Simulation summary

| Formula | System | Theory | Remark | Result |
|---|---|---|---|---|
| Si(100)-(2×1), with one NH2 and one H on each dimer, and every NH2 on the same side of the row | band of the scissor of NH2 bonded to Si (2 modes per cell) at the reacting site after the step N-H* + HfCl4 → N-HfCl3* + HCl, 1.2 nm² cell | r²SCAN+rVV10 | the product may have lower forms | harmonic freq. (intensity-weighted avg.) 1567 cm^-1; ω_harm (D in place of H) 1161 cm^-1 |
| (101) surface of α-cristobalite SiO2 with 4.9 Q³ silanols/nm² | band of the O-H stretch of OH bonded to Si (the lower in wavenumber of 2 such; one mode per cell) at the reacting site after the step O-Hf(C5H5)(NMe2)2* → O-HfH(C5H5)(NMe2)* + MeN=CH2 (earlier: HfCp(NMe2)3 binds at O-H and loses NMe2 as HNMe2), A_cell = 1.6 nm² | r²SCAN+rVV10 | such values missed their lab check in r2SCAN+rVV10; the product may have lower forms | harmonic vibrational frequency 3459 cm^-1; Morse estimate of the anharmonic vibrational wave number 3210 cm^-1; ω_harm (D in place of H) 2524 cm^-1 |